{"formula": "La2RuCu", "sg": "Fm-3m", "xc": "r2SCAN meta-GGA", "ΔEf [eV atom⁻¹]": -0.15}